First-principles data

MACE-MPA-0 (machine-learned potential) run on ZnBi2TiO6 (R3) finished: lowest optical phonon at the zone centre (negative if imaginary) = 80.21 cm⁻¹
MACE-MPA-0 (machine-learned potential) run on rhombohedral iridium cobalt silicide (IrCoSi₄) (#166) finished: lowest optical phonon at the zone centre (negative if imaginary) = 82.91 cm⁻¹